Calculated properties

| formula | symmetry | theory | remark | result |
|---|---|---|---|---|
| trigonal cesium iridium sulfide CsIrS2 | P-3m1 | PBEsol | - | hole mass (harmonic mean over directions) 0.883 m_e; shear modulus (Hill average) 42.06 GPa; Young's modulus (Hill average) 106.9 GPa; elastic constant C11 158.1 GPa; elastic constant C12 52.99 GPa |
| monoclinic tin vanadium oxide SnV2O6 | C2/c | r2SCAN | - | hole mass (harmonic mean over directions) 0.411 m_e |
| LiZrRhSn | F-43m | BEEF-vdW | doubtful | hole mass (harmonic mean over directions) 1.000 m_e |
| monoclinic AgBS2 | P21 | AK13 | doubtful | hole mass (harmonic mean over directions) 1.663 m_e |
| CsAuHgTe2 | Cmme | PBEsol | - | hole mass (harmonic mean over directions) 0.474 m_e; shear modulus (Hill average) 4.28 GPa; Young's modulus (Hill average) 11.81 GPa; Poisson's ratio (Hill average) 0.379; longitudinal speed of sound in a polycrystal 1.738 km/s |
| hexagonal BaZnOTe | P63mc | PBEsol | - | hole mass (harmonic mean over directions) 0.331 m_e; shear modulus (Hill average) 23.08 GPa; Young's modulus (Hill average) 59.68 GPa; elastic constant C11 90.19 GPa; elastic constant C12 45.86 GPa |
| Pt2Si2S3O3 | Cm | rSCAN | - | hole mass (harmonic mean over directions) 1.030 m_e |
| tetragonal SbSeO | I4/mmm | rMGGAC | doubtful: the gap is so narrow that the bands may be inverted | hole mass (harmonic mean over directions) 0.541 m_e |
| tetragonal Zn2PBr | I-42d | PBEsol | doubtful | hole mass (harmonic mean over directions) 0.685 m_e |
| cubic manganese tin fluoride MnSnF6 | Fm-3m | PBEsol | not the ground state; doubtful | hole mass (harmonic mean over directions) 1.879 m_e |
| tetragonal beryllium silver iodide BeAg2I4 | I-42m | LDA | - | hole mass (harmonic mean over directions) 0.562 m_e |
| orthorhombic Al5P4Sb | Imm2 | PBEsol | - | hole mass (harmonic mean over directions) 0.340 m_e; shear modulus (Hill average) 41.53 GPa; Young's modulus (Hill average) 105.9 GPa; Poisson's ratio (Hill average) 0.275; Vickers hardness (empirical estimate) 6.271 GPa |
| Rb2NaIrO6 | Fm-3m | PBEsol | doubtful | hole mass (harmonic mean over directions) 2.929 m_e |
| monoclinic K2GeBr4 | C2/m | rev-vdW-DF2 | - | hole mass (harmonic mean over directions) 1.189 m_e; shear modulus (Hill average) 11.30 GPa; Young's modulus (Hill average) 28.57 GPa; Poisson's ratio (Hill average) 0.265; longitudinal speed of sound in a polycrystal 3.180 km/s |
| trigonal cesium lithium rhodium chloride Cs2LiRhCl6 | P-3m1 | r2SCAN+D3(BJ)+SOC | doubtful | hole mass (harmonic mean over directions) 4.006 m_e |
| CsRbCa2As2 | P4mm | r2SCAN+SOC | - | hole mass (harmonic mean over directions) 1.003 m_e |
| triclinic Rb2SiSe3 | P-1 | PBEsol | - | hole mass (harmonic mean over directions) 1.596 m_e; shear modulus (Hill average) 5.27 GPa; Young's modulus (Hill average) 14.08 GPa; highest zone-centre vibration of the computed cell 461.0 cm⁻¹; Poisson's ratio (Hill average) 0.337; longitudinal speed of sound in a polycrystal 2.420 km/s |
| tetragonal GaMoO4F | P4/nmm | PBEsol | - | hole mass (harmonic mean over directions) 2.335 m_e; shear modulus (Hill average) 46.86 GPa; Young's modulus (Hill average) 121.7 GPa; elastic constant C11 219.8 GPa; elastic constant C12 76.42 GPa |
| cubic magnesium tantalum oxide Mg2Ta2O7 | Fd-3m | LDA | - | hole mass (harmonic mean over directions) 1.295 m_e |
| KMg4P3 | R-3m | mTASK | - | hole mass (harmonic mean over directions) 0.602 m_e |
| tetragonal Be5Se2Te3 | I-4m2 | PBEsol | - | hole mass (harmonic mean over directions) 0.319 m_e; shear modulus (Hill average) 44.59 GPa; Young's modulus (Hill average) 109.4 GPa; elastic constant C11 134.1 GPa; elastic constant C12 22.35 GPa |
| orthorhombic MgZn4Se4Te | Imm2 | PBEsol | - | hole mass (harmonic mean over directions) 0.610 m_e; shear modulus (Hill average) 22.85 GPa; Young's modulus (Hill average) 60.53 GPa; Poisson's ratio (Hill average) 0.325; longitudinal speed of sound in a polycrystal 4.195 km/s |
| orthorhombic strontium calcium zinc telluride SrCaZnTe3 | Cmcm | HISS | - | hole mass (harmonic mean over directions) 0.445 m_e; highest zone-centre vibration of the computed cell 204.0 cm⁻¹ |
| rhombohedral CsBa2O6At | R-3 | r2SCAN | - | hole mass (harmonic mean over directions) 1.930 m_e |